DFT results

Q: What does PBEsol on HSE06 geometries give for W on In's site next to a vacancy of Ga in InGaZnO4 (space group P2/m) (Ga and Zn ordered in rows, charge -1, spin 1/2, on the In site with 6 O at a mean 2.19 Å, about C1 symmetry, nucleus: In with 6 O at 2.12 to 2.26 Å, 3.34 Å from the atom with the most spin) (remark: sensitive to the k-mesh; the isotropic part lacks core polarization)?
A: The Fermi contact hyperfine parameter a of ¹¹⁵In is 625 MHz and the anisotropic ¹¹⁵In hyperfine interaction constant b (A∥ = a + 2b) is 5.03 MHz.

Q: What does HSE06 give for an Y–In defect pair (Y(Hf)–In(Hf)) in baddeleyite-type HfO2 (charge -1, spin 1/2, about C1 symmetry, nucleus: In with 7 O at 2.08 to 2.50 Å, part of the defect, 2.5 Å from the atom with the most spin) (remark: this charge is never the stable one; the isotropic part lacks core polarization)?
A: The Fermi contact hyperfine parameter a of ¹¹⁵In is -117 MHz and the anisotropic ¹¹⁵In hyperfine interaction constant b (A∥ = a + 2b) is 2.02 MHz.

Task: estimate the PBEsol on HSE06 geometries result for an In-on-P antisite defect (In(P)) in ZB InP (charge 0, spin 1, about C3v symmetry, nucleus: In with 4 In at 2.65 to 2.79 Å, part of the defect and with the most spin) (remark: the isotropic part lacks core polarization).
Answer: Fermi contact hyperfine parameter a of ¹¹⁵In -63.6 MHz and anisotropic ¹¹⁵In hyperfine interaction constant b (A∥ = a + 2b) -62.1 MHz

Q: What does DD-PBE0 on HSE06 geometries give for a Li–In defect pair (Li(Ga)–In(Ga)) in wurtzite GaN (space group P6_3mc, hexagonal) (charge 0, spin 1, about C1 symmetry, nucleus: In with 4 N at 2.09 to 2.12 Å, part of the defect, 3.81 Å from the atom with the most spin) (remark: the isotropic part lacks core polarization)?
A: The Fermi contact hyperfine parameter a of ¹¹⁵In is -18.0 MHz and the anisotropic ¹¹⁵In hyperfine interaction constant b (A∥ = a + 2b) is 2.37 MHz.